First-principles data

Calculations on a (110)-oriented film of Y₃Au₂Zn (about 13 Å thick, with Ag for the outermost Au) with optPBE-vdW yield a near-Fermi-level density of states (DOS, window half-width ≈ 0.2 eV) of 0.849 states/eV per atom.